* F_O in amorphous In-Ga-Zn-O (In:Ga:Zn = 1:3:6), at an O site originally bonded to Ga at 1.82 Å, Zn at 1.87 Å, Zn at 1.94 Å: HSE06 (remark: a learned potential made the glass; not checked against measurements; one site in one model) transition level below conduction band (+1/-1) -0.64 eV
* O at an interstitial site in a-InGaZnO₄, at a site where it rests at charge 0 as a peroxide ion, with O bonded to Ga at 1.95 Å, In at 2.29 Å, and O bonded to Ga at 1.90 Å, Zn at 1.97 Å: r2SCAN (remark: a learned potential made the glass; not checked against measurements, and a related check on crystals missed; the RPA puts such levels lower in energy; one site in one model) transition level below conduction band (0/-2) 0.64 eV
* oxygen vacancy in amorphous indium–zinc oxide (In:Zn atomic ratio 1:1), 162-atom sample no. 7: HSE06 (remark: a learned potential made the glass; not checked against measurements; the RPA puts such levels lower in energy) transition level below conduction band (+2/0, between each charge's most stable site) -0.48 eV
* O at an interstitial site in a-In₂O₃, at a site where it rests at charge 0 as a peroxide ion, with O bonded to In at 2.22 Å, In at 2.28 Å, In at 2.34 Å, and O bonded to In at 2.15 Å, In at 2.51 Å: HSE06 (remark: a learned potential made the glass; not checked against measurements, and a related check on crystals missed; the RPA puts such levels lower in energy; one site in one model) transition level below conduction band (0/-2) 0.41 eV
* O interstitial in amorphous In-Ga-Zn-O (In:Ga:Zn = 3:1:1), at a site where it rests at charge 0 as a peroxide ion, with O bonded to Zn at 1.96 Å, In at 2.22 Å, In at 2.26 Å, and O bonded to Ga at 2.03 Å, Zn at 2.05 Å, In at 2.59 Å: r2SCAN (remark: a learned potential made the glass; not checked against measurements, and a related check on crystals missed; a single hole may be bound too weakly; one site in one model; a lower form of another sort isn't counted) transition level below conduction band (0/-1) 0.56 eV, transition level below conduction band (-1/-2) 0.81 eV, transition level above valence band (0/-1) 0.63 eV, transition level above valence band (-1/-2) 0.38 eV
* interstitial hydrogen in amorphous indium gallium oxide (In:Ga = 2:1), 180-atom sample no. 2: HSE06 (relaxed in HSE06) (remark: a learned potential made the glass; not checked against measurements; the RPA puts such levels lower in energy) transition level below conduction band (+1/-1, between each charge's most stable site, counting only the hydride at -1) -1.07 eV, transition level below conduction band (+1/-1, between each charge's most stable site) -0.82 eV
* V_O in a-In-Ga-Zn-O (In:Ga:Zn = 1:4:1), 174-atom sample no. 6: r2SCAN (remark: a learned potential made the glass; not checked against measurements; the RPA puts such levels lower in energy) transition level below conduction band (+2/0, between each charge's most stable site) -0.02 eV
* nitrogen incorporated in place of oxygen in an amorphous Ga-Zn-O network (Ga-to-Zn ratio of 5 to 1), at an O site originally bonded to Ga at 1.80 Å, Ga at 1.83 Å, Zn at 2.03 Å: r2SCAN (remark: a learned potential made the glass; not checked against measurements, and a related check on crystals missed; the RPA puts such levels lower in energy; one site in one model) transition level below conduction band (+1/-1) 1.24 eV